Task: estimate the r2SCAN+rVV10 result for Al_Hf at the 180° domain wall on (100) in polar orthorhombic HfO2 (space group Pca2_1) (with the tetragonal pattern kept and the polar layers in register, charge -1, defect at (0, 0, 0) of the non-polar parent's cell, one defect per 51 Å² of wall) (remark: not checked against measurements; the fixed cell favours places midway through a step; uncorrected for its images' field, which can attract the wall).
Answer: trapping energy of the defect at the domain wall, positive if attractive 0.090 eV

Task: estimate the r2SCAN+rVV10 result for Si in place of Hf at the 180° domain wall on (010) in polar orthorhombic (Pca21) HfO2 (with the tetragonal pattern reversed and the polar layers in register, which is locally Pbca, at +1% biaxial strain across the polar axis, charge 0, defect at (0, 0, 0) of the non-polar parent's cell, one defect per 53 Å² of wall) (remark: not checked against measurements).
Answer: trapping energy of the defect at the domain wall, positive if attractive -0.004 eV and magnitude of the defect energy difference between the two domains 0.000 eV